Relaxed structures from a DFT study of Ru (P63/mmc); in shear on (11-20) along [0001]

They can include metastable forms, forms that only their symmetry keeps from distorting, and reference structures, such as a clean host or a free molecule. Many lattices were held, and may come from another functional.

The crystal (Ru), relaxed in r2SCAN with its shear strain held at 1.4% and its other strains free:
{"group": "C2/c", "cell": {"a": 2.705, "b": 4.684, "c": 4.261, "beta": 90.8}, "sites": [["Ru", "4e", 0, 0.3334, 0.75]]}

The crystal (Ru), relaxed in r2SCAN with its shear strain held at 3.5% and its other strains free:
{"group": "C2/c", "cell": {"a": 2.707, "b": 4.683, "c": 4.263, "beta": 92.0}, "sites": [["Ru", "4e", 0, 0.3337, 0.25]]}

The crystal (Ru), relaxed in r2SCAN with its shear strain held at 7% and its other strains free:
{"group": "C2/c", "cell": {"a": 2.714, "b": 4.682, "c": 4.271, "beta": 94.0}, "sites": [["Ru", "4e", 0, 0.3348, 0.25]]}

The crystal (Ru), relaxed in r2SCAN with its shear strain held at 10.5% and its other strains free:
{"group": "C2/c", "cell": {"a": 2.725, "b": 4.68, "c": 4.286, "beta": 95.98}, "sites": [["Ru", "4e", 0, 0.3369, 0.75]]}

The crystal (Ru), relaxed in r2SCAN with its shear strain held at 14% and its other strains free:
{"group": "C2/c", "cell": {"a": 2.737, "b": 4.675, "c": 4.31, "beta": 97.95}, "sites": [["Ru", "4e", 0, 0.3404, 0.75]]}

The crystal (Ru), relaxed in r2SCAN with its shear strain held at 21% and its other strains free:
{"group": "C2/c", "cell": {"a": 2.753, "b": 4.663, "c": 4.395, "beta": 101.9}, "sites": [["Ru", "4e", 0, 0.3526, 0.75]]}

The crystal (Ru), relaxed in r2SCAN with its shear strain held at 19.25% and its other strains free:
{"group": "C2/c", "cell": {"a": 2.751, "b": 4.667, "c": 4.367, "beta": 100.91}, "sites": [["Ru", "4e", 0, 0.3487, 0.75]]}

The crystal (Ru), relaxed in r2SCAN with its shear strain held at 17.5% and its other strains free:
{"group": "C2/c", "cell": {"a": 2.747, "b": 4.67, "c": 4.345, "beta": 99.92}, "sites": [["Ru", "4e", 0, 0.3455, 0.25]]}

The crystal (Ru), relaxed in PBEsol with its shear strain held at 1.4% and its other strains free:
{"group": "C2/c", "cell": {"a": 2.692, "b": 4.662, "c": 4.247, "beta": 90.8}, "sites": [["Ru", "4e", 0, 0.3334, 0.75]]}

The crystal (Ru), relaxed in PBEsol with its shear strain held at 3.5% and its other strains free:
{"group": "C2/c", "cell": {"a": 2.694, "b": 4.662, "c": 4.25, "beta": 92.0}, "sites": [["Ru", "4e", 0, 0.3337, 0.75]]}

The crystal (Ru), relaxed in PBEsol with its shear strain held at 7% and its other strains free:
{"group": "C2/c", "cell": {"a": 2.701, "b": 4.661, "c": 4.258, "beta": 94.0}, "sites": [["Ru", "4e", 0, 0.3348, 0.75]]}

The crystal (Ru), relaxed in PBEsol with its shear strain held at 10.5% and its other strains free:
{"group": "C2/c", "cell": {"a": 2.712, "b": 4.658, "c": 4.273, "beta": 95.98}, "sites": [["Ru", "4e", 0, 0.3369, 0.75]]}

The crystal (Ru), relaxed in PBEsol with its shear strain held at 14% and its other strains free:
{"group": "C2/c", "cell": {"a": 2.723, "b": 4.654, "c": 4.297, "beta": 97.95}, "sites": [["Ru", "4e", 0, 0.3404, 0.25]]}

The crystal (Ru), relaxed in PBEsol with its shear strain held at 21% and its other strains free:
{"group": "C2/c", "cell": {"a": 2.738, "b": 4.642, "c": 4.382, "beta": 101.91}, "sites": [["Ru", "4e", 0, 0.3525, 0.25]]}

The crystal (Ru), relaxed in PBEsol with its shear strain held at 19.25% and its other strains free:
{"group": "C2/c", "cell": {"a": 2.737, "b": 4.646, "c": 4.354, "beta": 100.91}, "sites": [["Ru", "4e", 0, 0.3486, 0.75]]}

The crystal (Ru), relaxed in PBEsol with its shear strain held at 17.5% and its other strains free:
{"group": "C2/c", "cell": {"a": 2.733, "b": 4.649, "c": 4.332, "beta": 99.92}, "sites": [["Ru", "4e", 0, 0.3454, 0.25]]}

The crystal (Ru), relaxed in RPBE with its shear strain held at 1.4% and its other strains free:
{"group": "C2/c", "cell": {"a": 2.735, "b": 4.737, "c": 4.311, "beta": 90.8}, "sites": [["Ru", "4e", 0, 0.3334, 0.75]]}

The crystal (Ru), relaxed in RPBE with its shear strain held at 3.5% and its other strains free:
{"group": "C2/c", "cell": {"a": 2.737, "b": 4.737, "c": 4.314, "beta": 92.0}, "sites": [["Ru", "4e", 0, 0.3337, 0.75]]}

The crystal (Ru), relaxed in RPBE with its shear strain held at 7% and its other strains free:
{"group": "C2/c", "cell": {"a": 2.745, "b": 4.736, "c": 4.322, "beta": 94.0}, "sites": [["Ru", "4e", 0, 0.3348, 0.75]]}

The crystal (Ru), relaxed in RPBE with its shear strain held at 10.5% and its other strains free:
{"group": "C2/c", "cell": {"a": 2.756, "b": 4.733, "c": 4.337, "beta": 95.98}, "sites": [["Ru", "4e", 0, 0.337, 0.75]]}

The crystal (Ru), relaxed in RPBE with its shear strain held at 14% and its other strains free:
{"group": "C2/c", "cell": {"a": 2.768, "b": 4.729, "c": 4.362, "beta": 97.95}, "sites": [["Ru", "4e", 0, 0.3405, 0.25]]}

The crystal (Ru), relaxed in RPBE with its shear strain held at 21% and its other strains free:
{"group": "C2/c", "cell": {"a": 2.784, "b": 4.716, "c": 4.45, "beta": 101.91}, "sites": [["Ru", "4e", 0, 0.3528, 0.75]]}

The crystal (Ru), relaxed in RPBE with its shear strain held at 19.25% and its other strains free:
{"group": "C2/c", "cell": {"a": 2.782, "b": 4.72, "c": 4.421, "beta": 100.91}, "sites": [["Ru", "4e", 0, 0.3489, 0.25]]}

The crystal (Ru), relaxed in RPBE with its shear strain held at 17.5% and its other strains free:
{"group": "C2/c", "cell": {"a": 2.779, "b": 4.724, "c": 4.398, "beta": 99.92}, "sites": [["Ru", "4e", 0, 0.3456, 0.75]]}
